Computed values

TaF4 (space group I4/mmm), (001) plane strained biaxially by -3% by LDA (VWN) → density of states within about 0.2 eV of the Fermi level 0.553 states/eV per atom
AuZn5 (space group P-62m), (0001) plane strained biaxially by -1% by BEEF-vdW → density of states within about 0.2 eV of the Fermi level 0.250 states/eV per atom, energy relative to the unstrained cell 1.318 meV/atom, mean in-plane stress, positive in tension -1.157 GPa
C15 NbCo2 (space group Fd-3m) by optB86b-vdW → density of states within about 0.2 eV of the Fermi level 1.602 states/eV per atom
2H-TaS2 (space group P63/mmc) by DFT-LDA → density of states within about 0.2 eV of the Fermi level 0.795 states/eV per atom
Li2NaZnF6 (space group Fm-3m) by r²SCAN+SOC (remark: doubtful: the average over energy may be far from the value at the Fermi level itself, and can even change the other way) → density of states within about 0.2 eV of the Fermi level 0.829 states/eV per atom
BaRhSiO6 (space group P312) by GGA-PBEsol → density of states within about 0.2 eV of the Fermi level 0.632 states/eV per atom, spin polarisation near the Fermi level 14.13 %, largest spin moment on one atom 0.500 μB
tetragonal rutile VO2 by HSEsol → density of states within about 0.2 eV of the Fermi level 0.027 states/eV per atom, spin polarisation near the Fermi level 100 %, largest spin moment on one atom 0.884 μB
LaYBi2 (space group R-3m) by rev-vdW-DF2 → density of states within about 0.2 eV of the Fermi level 0.151 states/eV per atom, mean Fermi velocity 5.476 10⁵ m/s
LaIr2B2N (space group I4/mmm) by r²SCAN-L → density of states within about 0.2 eV of the Fermi level 0.167 states/eV per atom
Rh4CuAl5 (space group P4/mmm) by DFT-LDA → density of states within about 0.2 eV of the Fermi level 0.245 states/eV per atom
TaIr (space group P4/mmm), +1% uniaxial strain along [100] by DFT-LDA → density of states within about 0.2 eV of the Fermi level 0.712 states/eV per atom, mean Fermi velocity 6.554 10⁵ m/s, energy relative to the unstrained cell 1.837 meV/atom, uniaxial stress, positive in tension 3.751 GPa
Hg2Al (space group P63mc) by DFT-LDA → density of states within about 0.2 eV of the Fermi level 0.353 states/eV per atom
PtPdGeSi (space group Pmn2_1) by OFR2 → density of states within about 0.2 eV of the Fermi level 0.254 states/eV per atom
AuInSn2 (space group P4/mmm) by WC (remark: doubtful) → density of states within about 0.2 eV of the Fermi level 0.447 states/eV per atom, mean Fermi velocity 8.110 10⁵ m/s
InGeGaTe3 (space group P3m1) by r²SCAN → density of states within about 0.2 eV of the Fermi level 0.337 states/eV per atom, Drude plasma energy (mean over directions) 3.476 eV, Drude plasma energy (in the basal plane) 3.375 eV, Drude plasma energy (along c) 3.670 eV, resistivity times mean free path, ρλ (mean over directions) 29.65 10⁻¹⁶ Ω m², resistivity times mean free path, ρλ (in the basal plane) 30.84 10⁻¹⁶ Ω m²
AuAgIn3Sn (space group Pmm2) by GAM → density of states within about 0.2 eV of the Fermi level 0.413 states/eV per atom
Au2ZnSnS3Te (space group Cm), at the lattice parameters of Au2CdSnS3Te by r²SCAN → density of states within about 0.2 eV of the Fermi level 0.142 states/eV per atom
IrRhZnGa (space group F-43m) by GGA-PBEsol → density of states within about 0.2 eV of the Fermi level 0.248 states/eV per atom, mean Fermi velocity 9.009 10⁵ m/s, shear modulus (Hill average) 100.4 GPa, Young's modulus (Hill average) 262.9 GPa, elastic constant C11 336.0 GPa, elastic constant C12 175.7 GPa
Ta2RhCo (space group P4/mmm) by GGA-PBEsol → density of states within about 0.2 eV of the Fermi level 0.905 states/eV per atom, shear modulus (Hill average) 80.73 GPa, Young's modulus (Hill average) 218.9 GPa, elastic constant C11 392.5 GPa, elastic constant C12 160.9 GPa, elastic constant C13 192.5 GPa
TiIrCoAl (space group F-43m), at 12 GPa by HSE → density of states within about 0.2 eV of the Fermi level 0.196 states/eV per atom, spin polarisation near the Fermi level 100 %, largest spin moment on one atom 1.530 μB
IrCuAl2 (space group P6_3mc) by HSE → density of states within about 0.2 eV of the Fermi level 0.362 states/eV per atom
Zr4GaSiC2 (space group P-6m2) by HSE03 → density of states within about 0.2 eV of the Fermi level 0.305 states/eV per atom
YPd (space group Cmcm), at the lattice parameters of YNi by r²SCAN → density of states within about 0.2 eV of the Fermi level 0.667 states/eV per atom, mean Fermi velocity 4.640 10⁵ m/s
Au2AgSn2 (space group P3m1) by r²SCAN → density of states within about 0.2 eV of the Fermi level 0.341 states/eV per atom, Drude plasma energy (mean over directions) 6.513 eV, Drude plasma energy (in the basal plane) 6.852 eV, Drude plasma energy (along c) 5.775 eV, resistivity times mean free path, ρλ (mean over directions) 13.14 10⁻¹⁶ Ω m², resistivity times mean free path, ρλ (in the basal plane) 12.09 10⁻¹⁶ Ω m²